BaTiO3 [P4mm, tetragonal], tetragonal perovskite, [101] uniaxial tensile stress, remaining stresses relaxed to zero by r2SCAN (remark: in r2SCAN the structure is unstable, or nearly so, even before it's strained) -> Cauchy stress at 10% tensile strain 8.14 GPa, Cauchy stress at 12.5% tensile strain 8.97 GPa
the aqueous cleavage of the Si-Si bond of SiH2(SiH3)-SiH3 (a cluster model of silicon) by HF, 4 further explicit waters, etchant at 1 mol/L, direct path with no adduct by LC-ωPBE-D3(BJ)/SMD//B3LYP-D4 (remark: this method missed its lab check) -> Gibbs energy of activation at 25 °C taken as the largest increase from the reactants or any preceding minimum 120.9 kJ mol⁻¹, lg(k/s⁻¹) per bond from Eyring theory at 25 °C and c(etchant) = 1 mol/L -8.4